First-principles data

Ti6Ge5 (titanium germanide) [Ibam], (011) slab by r2SCAN meta-GGA => γ_surf 1.7 J/m^2
Mn4FeGa [C2/m], (100) surface by r2SCAN meta-GGA => γ_surf 1.9 J/m^2
TiTa2Se4 [C2/m], (20-1) surface by r2SCAN meta-GGA => γ_surf 0.3 J/m^2
CsAgZrTe3 (cesium silver zirconium telluride) [Cmcm], (011) slab by r2SCAN+rVV10 => γ_surf 0.4 J/m^2
AlSiPo [R-3m], (0001) surface by r2SCAN meta-GGA => γ_surf 0.0 J/m^2
Zr-Tc-Tl compound Zr2TcTl [Fm-3m], (331) slab by r2SCAN meta-GGA => γ_surf 1.4 J/m^2
Rh3Se8 [R-3], (3-2-12) surface by r2SCAN+rVV10 => γ_surf 0.9 J/m^2
Mo2RuB2 [Pnnm], (021) surface by r2SCAN meta-GGA => γ_surf 3.2 J/m^2
La8Ti8Sb7AsO48 [P312], (10-11) surface by r2SCAN meta-GGA => γ_surf 0.9 J/m^2
Bi16O16(CO3)(SO3)7 [P1], (01-1) surface by r2SCAN meta-GGA (remark: may be polar) => γ_surf 0.6 J/m^2
CaMg7Cd8Te4Se12 [P1], (12-1) surface by r2SCAN meta-GGA => γ_surf 0.4 J/m^2
La3Ru8B6 (lanthanum ruthenium boride) [Fmmm], (111) slab by DFT (PBEsol) => γ_surf 2.1 J/m^2
Mg3Nb2O8 (magnesium niobium oxide) [C2/c], (010) slab by r2SCAN meta-GGA => γ_surf 1.0 J/m^2
SnGeTe2 [Pm], (010) surface by r2SCAN+rVV10 => γ_surf 0.4 J/m^2
filled beta-Mn-type Mo3Pt2N (211) by r2SCAN meta-GGA => γ_surf 2.7 J/m^2
Sc4Se2S3 [C2/m], (101) surface by r2SCAN meta-GGA => γ_surf 0.6 J/m^2
Fe-Ir compound FeIr3 [Pm-3m], (110) slab by r2SCAN meta-GGA => γ_surf 2.7 J/m^2
Hg2Ge2As3P (11-1) [C2] by r2SCAN+rVV10 => γ_surf 0.7 J/m^2
CuAs2O6 (021) [C2/m] by r2SCAN+U => γ_surf 0.9 J/m^2
Ti-Ta-Mo compound Ti2Ta3Mo4 [I4/mmm], (114) slab by DFT-LDA => γ_surf 3.0 J/m^2
Li2BaSnS4 (lithium barium tin sulfide) [I-42m], (101) slab by r2SCAN meta-GGA => γ_surf 0.6 J/m^2
YRhGa3Ge (yttrium rhodium gallium germanide) [I4mm], (118) slab by r2SCAN meta-GGA => γ_surf 1.1 J/m^2
HfTi2N2 [Immm], (103) surface by r2SCAN meta-GGA => γ_surf 1.8 J/m^2
Mn4Sb3Te (11-22) [P-6m2] by r2SCAN meta-GGA => γ_surf 0.7 J/m^2
Ba2MgMoO6 [Fm-3m], (210) surface by r2SCAN meta-GGA => γ_surf 1.2 J/m^2
Ta-Ni-Pt compound TaNi3Pt4 [I4/mmm], (116) slab by r2SCAN meta-GGA => γ_surf 2.1 J/m^2
Mg2ZnO3 (magnesium zinc oxide) [Cmc21], (100) slab by r2SCAN meta-GGA => γ_surf 1.4 J/m^2
Ba2Ti2O5 (barium titanium oxide) [P4/mmm], (211) slab by r2SCAN meta-GGA => γ_surf 0.9 J/m^2
Ag2BeSiS4 (230) [Pc] by r2SCAN meta-GGA (remark: perhaps lowered by a distortion) => γ_surf 0.4 J/m^2
LaNbGe3 (lanthanum niobium germanide) [P63/mmc], (10-10) slab by r2SCAN+rVV10 => γ_surf 1.3 J/m^2
CsSbI4 [C2/c], (22-1) surface by r2SCAN+rVV10 => γ_surf 0.2 J/m^2
La17LuSc6O36 (lanthanum lutetium scandium oxide) [P1], (10-2) slab by r2SCAN meta-GGA => γ_surf 1.1 J/m^2